compound & symmetry & system & method & result \\
\hline
iron distannide & I4/mcm, No. 140 & -2.4% biaxial strain in the (001) plane & PBEsol & total magnetic moment per atom 0.43 μ_B/atom \\
LaTlInYSe$_4$ & P2/m, No. 10 & on the lattice of LaTlInBiSe4 & HSE06 & calculated energy band gap 1.56 eV \\
Au$_3$InSn$_2$ & P4mm, No. 99 & on the lattice of Co3InSn2 & SCAN+rVV10 & calculated energy band gap 0.00 eV \\
Co6AgAl2 & Fmmm & - & PBEsol & total magnetic moment per atom 0.83 μ_B/atom \\